{"compound": "amorphous In-Ga-Zn oxide (In:Ga:Zn = 4:1:1)", "system": "O atom (bonded to 3 In and 1 Zn; 3.79 Å from the defect) at an O vacancy holding one H (charge -1; as H on metal; the missing O was bonded to 2 In, 1 Ga and 1 Zn; nearest metals Zn at 1.8 Å, In at 1.8 Å, Zn at 2.5 Å, In at 2.7 Å and In at 3.5 Å)", "method": "DFT-r2SCAN", "remark": "such values missed their lab check; a learned potential made the glass; it may ionize in a larger cell; metals trap two of the electrons, and in HSE06 such forms are almost never as stable as charge +1; the sign means little, as η is near 1", "quadrupole coupling C_Q of ¹⁷O [MHz]": 2.85, "field-gradient asymmetry η": 0.93}
{"compound": "pristine RuAl (110) facet", "system": "N atom (bonded to 2 C and Sn; one of 2 alike) of intact adsorbed Sn(NMe2)4, at a coverage of 1.00/nm²", "method": "PBEsol ΔSCF on r²SCAN+rVV10 geometries", "remark": "its lab check passed, but had no case like this; partly dissociated, with a bond stretched by over 18%; at best metastable, as a reacted form is lower", "core-level N 1s binding energy (from the Fermi level, calibrated to one measured line) [eV]": 397.92}
{"compound": "amorphous In-Ga-Zn oxide (In:Ga:Zn = 5:1:6)", "system": "O atom (bonded to 3 In; 3.02 Å from the defect) at an O vacancy holding two H (charge 0; as two H on metals; the missing O was bonded to 1 In, 1 Ga and 1 Zn; nearest metals Zn at 1.9 Å, Ga at 1.9 Å, In at 2.3 Å, Zn at 3.4 Å and Zn at 3.5 Å)", "method": "DFT-r2SCAN", "remark": "not checked against measurements; a learned potential made the glass; with the core hole its sign may differ", "initial-state O 1s binding-energy shift (relative to its element's mean in the defect-free film) [eV]": -0.44, "initial-state O 1s binding-energy shift (relative to the same atom without the defect) [eV]": -0.17}
{"compound": "gas-phase ion-pair formation e⁻ + BuPO3H2 → nBu⁺ (rearranged) + PO(OH)2⁻ + e⁻", "system": "parent molecule: butylphosphonic acid", "method": "r²SCAN-D4//ωB97X-D3(BJ)", "remark": "not checked against measurements", "thermochemical threshold energy at 0 K [eV]": 8.51}
{"compound": "β-Ga2O3", "system": "P at the Ga position, charge +2, at a 4-fold site of Ga, Cs symmetry, local vibrational mode: the highest of 4", "method": "HSE06 at r²SCAN's lattice", "remark": "its lab check passed, but had no case like this", "harmonic wavenumber [cm-1]": 1029}
{"compound": "α-cristobalite SiO2(101) with 4.9 single silanols per nm²", "system": "Hf atom (in C6H20GeHfN3O3; bonded to 3 N and O, and to O of the surface) of the adsorbed product of the step Ge-O-H* + Hf(NMe2)4 → Ge-O-Hf(NMe2)3* + HNMe2 (earlier: GeCl4 binds at O-H and loses Cl as HCl, then H2O replaces the grafted group's Cl with OH, releasing HCl (three times)), coverage 0.61 per nm²", "method": "HSE06 ΔSCF on r²SCAN+rVV10 geometries", "remark": "not checked against measurements; the product may have lower forms; less sure for a transition metal in a compound", "core-level Hf 4f7/2 binding-energy shift (relative to Hf bonded to 4 N in gaseous Hf(NMe2)4) [eV]": 0.64}
{"compound": "beta-SiC", "system": "interstitial O, neutral defects, 1 × 10²⁰ cm⁻³, 300 K, RTA", "method": "HSE06 (partly with r²SCAN force constants) + T-matrix and Boltzmann transport", "remark": "the same calculation in r2SCAN missed its lab check; from a small supercell, whose images affect the defect strongly; rough, as an atom is too loosely held to be harmonic", "phonon frequency (below which 50% of the heat is carried) [THz]": 4.0, "phonon mean free path (below which 50% of the heat is carried) [nm]": 700}
{"compound": "(0001) face of bare ruthenium", "system": "ordered monolayer of the phosphonic acid C6H7O3P (R-PO(OH)2 → RPO3H* + ½ H2, R = phenyl)", "method": "optB88-vdW on rev-vdW-DF2 geometries", "remark": "this kind of calculation missed its lab check", "packing density with the lowest energy per molecule (out of 3.17, 3.97 and 4.54) [molecules/nm²]": 3.97}
{"compound": "Zn and Ge co-doped wurtzite AlN (4.17% and 4.17% of cation sites, respectively)", "system": "relaxed lattice parameters and positions (zero stress), one Al44Zn2Ge2N48 SQS, no configurational averaging", "method": "r²SCAN+rVV10", "effective coordination number of N": 4.0, "mean bond length of N [Å]": 1.891}
{"compound": "isolated neutral O–Ti atom pair", "system": "ΔE = E_pair − ΣE_atom, lowest electronic state identified", "method": "scalar-relativistic ωB97M-V", "remark": "not checked against measurements", "interaction energy (0.4 Å apart) [eV]": 788.4, "interaction energy (0.45 Å apart) [eV]": 583.2, "interaction energy (0.5 Å apart) [eV]": 428.8, "interaction energy (0.6 Å apart) [eV]": 228.4, "interaction energy (0.7 Å apart) [eV]": 121.8, "interaction energy (0.8 Å apart) [eV]": 65.42}
{"compound": "short-circuited Hf(0001)/wurtzite Al0.75Sc0.25N(0001)/Hf(0001) capacitor", "system": "t = 8 cation layers, cation-ordered alloy (minority species in zigzag chains), Hf (hcp) strained to lattice-match the film, monodomain state", "method": "HSE06 band edges on the r²SCAN+rVV10 line-up", "remark": "this method missed its lab check; an interface reacted", "electron barrier (interface that the polarization points away from) [eV]": 1.37, "electron barrier (interface that the polarization points toward) [eV]": 2.17, "hole barrier (interface that the polarization points away from) [eV]": 3.73, "hole barrier (interface that the polarization points toward) [eV]": 2.92}
{"compound": "amorphous In-Zn oxide (In:Zn = 1:3)", "system": "O atom (bonded to 1 In and 3 Zn; 3.06 Å from the defect) (the higher in shift of 2 such) at an O vacancy (charge +2; the missing O was bonded to 1 In and 3 Zn; nearest metals In at 2.1 Å, Zn at 2.3 Å, Zn at 2.7 Å, Zn at 3.1 Å and Zn at 3.2 Å)", "method": "DFT-r2SCAN", "remark": "not checked against measurements; a learned potential made the glass; without the cell's charged background, about 0.2 eV higher per unit of positive charge; with the core hole its sign may differ", "initial-state O 1s binding-energy shift (relative to its element's mean in the defect-free film) [eV]": 0.68, "initial-state O 1s binding-energy shift (relative to the same atom without the defect) [eV]": 0.26}
{"compound": "Si(111), with one Cl on each top Si atom, after adsorbing 10.4 Cl per nm²", "system": "reaction 1/2 Cl2(g) → Cl(surface), 1.15 nm² cell", "method": "(RPA+rSE)@PBEsol//r²SCAN+rVV10", "remark": "r2SCAN+rVV10 missed its lab check on metals; a rebuilt layer, which a real surface needn't reach", "mean reaction energy (from zero up to this coverage) [eV]": -1.43}
{"compound": "interstitial-type O defect near the boundary of non-crystalline Al2O3 on non-crystalline InGa3Zn2O8", "system": "1.2 Å into the amorphous Al2O3 from interface 2, bonded to 1 Ga + 1 O + 1 Zn at charge +2, bonded to 2 Al + 1 Zn at charge -2", "method": "HISS", "remark": "one site in one model; a metastable level in HSE06; the glass itself may hold the carrier; not converged with the cell's size; the same calculation in HSE06 missed its lab check", "transition level above valence band of amorphous InGa3Zn2O8 (0/-1) [eV]": 3.27}
{"compound": "one Ta atom on a free-standing InSe monolayer missing one Se atom from its upper face", "method": "HSE06+rVV10 on r²SCAN+rVV10 geometries", "remark": "the same calculation in r2SCAN+rVV10 missed its lab check; may not be converged", "energy relative to the free atom (at the transition state for passing through) [eV]": -4.07, "energy relative to an adatom on the pristine sheet (at the transition state for passing through) [eV]": 0.27}
{"compound": "the gas-phase reaction IrCp(vtms)(CO) → IrCp(vtms) + CO", "system": "vtms: vinyltrimethylsilane", "method": "PBE0-D3(BJ)", "remark": "not checked against measurements", "bond dissociation enthalpy at 298 K [kJ/mol]": 229.7, "reaction entropy at 298 K and 1 bar [J/(mol K)]": 145}
{"compound": "Si dangling bond (backed by two Si and one O) near the interface of SiO2 on Si(001) under 1.5% biaxial compression", "system": "in the silicon, 0.8 Å away from interface 2", "method": "DFT-HSE06", "remark": "one site in one model; this method failed its lab check", "transition level above valence band of Si (+1/0) [eV]": 0.47, "transition level below conduction band of Si (+1/0) [eV]": 0.48, "transition level above valence band of amorphous SiO2 (+1/0) [eV]": 4.64, "transition level below conduction band of amorphous SiO2 (+1/0) [eV]": 2.83}
{"compound": "MoO2Cl2 adsorbed on Mo(111)", "method": "r²SCAN+rVV10//rev-vdW-DF2", "remark": "the same calculation in rev-vdW-DF2 missed its lab check; some starts fell apart, so it may be short-lived", "adsorption energy (negative if bound) [eV]": -6.83, "formation energy (against Mo(s), HCl(g), H2O(g) and H2(g)) [eV]": -7.15}
{"compound": "amorphous InGaZnO_x (In/Ga/Zn molar ratio 1/3/2)", "system": "O atom (bonded to 3 Ga and 1 Zn at 1.88 to 2.21 Å), pristine, quenched model 7", "method": "DFT-r2SCAN", "remark": "such values missed their lab check; a learned potential made the glass", "quadrupole coupling C_Q of ¹⁷O [MHz]": -2.42, "field-gradient asymmetry η": 0.68}
{"compound": "amorphous InGaZnO4 of low density (5.53 g/cm³)", "system": "defect-free, quenched sample 6", "method": "r²SCAN ΔSCF", "remark": "such values missed their lab check; a learned potential made the glass", "change in the mean binding-energy difference O 1s less In 3d (relative to crystalline In2O3) [eV]": 0.25, "change in the mean binding-energy difference O 1s less Ga 2p (relative to crystalline β-Ga2O3) [eV]": -0.17, "change in the mean binding-energy difference O 1s less Zn 2p (relative to crystalline ZnO) [eV]": -0.12}
{"compound": "3-layer stack of BN in Ab Bc Ca stacking", "system": "stacking written from the bottom layer up, anion sites capitalized, field D/ε0 applied normal to the layers, positive toward the top, no relaxation in the field, top vacuum referenced to bottom vacuum after subtracting the applied potential ramp", "method": "HSE06 on r²SCAN+rVV10 geometries", "remark": "not checked against measurements", "electrostatic potential step at -2 V/nm [mV]": -983.9, "electrostatic potential step at 0 V/nm [mV]": 225.5, "electrostatic potential step at 2 V/nm [mV]": 1436.3}
{"compound": "hydroxylated (0001) surface of α-Al2O3 with a bridging OH density of 15.3 nm⁻²", "system": "C atom (bonded to 2 H, and to O of the surface) of intact adsorbed CH2, at a coverage of 0.73/nm²", "method": "r²SCAN+rVV10", "remark": "at best metastable, as a reacted form is lower", "bond length C-H [Å]": 1.10, "bond length C-O (to the surface) [Å]": 1.56, "height above the adsorbate-free surface's top heavy atom [Å]": 1.5}
{"compound": "thermal ALD of Rh on Rh(211) from Rh(C2H4)2(acac), then N2H4", "system": "doses: 10 Pa for 2 s then 100 Pa for 10 s, with 5 s purges, acac: acetylacetonate", "method": "a mean-field microkinetic model on optB88-vdW//rev-vdW-DF2 (worse than guessing on published processes)", "remark": "this model missed its lab check; every site acts as a step edge in the model; the model has no sink for the precursor's carbon, so any that stays limits growth; the window has gaps", "lowest temperature of the ALD window (scanned from 50 to 400 °C) [°C]": 225}
{"compound": "a-In2O3", "system": "O atom (bonded to 4 In; 3.37 Å from the defect) at interstitial H (charge +1; as a hydroxyl; nearest metals In at 2.9 Å, In at 2.9 Å, In at 2.9 Å, In at 3.1 Å and In at 3.1 Å)", "method": "LAK on r²SCAN geometries", "remark": "such values missed their lab check; a learned potential made the glass; the sign means little, as η is near 1", "quadrupole coupling C_Q of ¹⁷O [MHz]": 2.28}